DFT results

When a (010)-oriented Sn₄AgAuNi₂ surface (C2/m, no. 12) (6.1 Å film) is calculated with HSE (remark: doubtful: it includes the strain energy of another functional's geometry), the surface formation energy is 0.95 J m-2.
When a (100)-oriented Fe₄HfGe₂ surface (P4₂/mnm, no. 136) (3.5 Å film) is calculated with HSE, the average DOS within approximately ±0.2 eV of the Fermi level is 0.344 states/eV per atom, the near-EF spin polarization is -4.48 % and the maximum local spin moment is 3.129 Bohr magnetons.